Computed values

RuAl5 in P4/mmm was studied in PBEsol, where its lowest zone-centre optic mode frequency (negative when imaginary) equals 100.2 1/cm.
Within r²SCAN, CuAlS₂ in P6₃/mmc, no. 194 ([112̄0] axis strained uniaxially by +2.4%) is found to have a lowest zone-centre optic mode frequency (negative when imaginary) of 25.92 1/cm, a mean clamped-ion dielectric constant of 6.195 and a directionally averaged long-wavelength refractive index of 2.489. In the lab, unstrained CuAlS2 (chalcopyrite, I-42d) shows a refractive index of 2.4.